Simulation summary

HfZrN$_2$ (space group P-3m1), substitutional Ta impurity at the Hf site (TaHf) (site 1 of 2), 11.1% Ta
functional: GGA-PBEsol
mean density of states in a window of roughly ±0.4 eV centred on E$_F$: 0.320 states/eV per atom

SrTiO$_3$ (space group P4/mmm), under +1% of biaxial strain in the (001) plane
functional: GGA-PBE
cell parameter a: 3.981 angstrom
lattice parameter c: 3.917 angstrom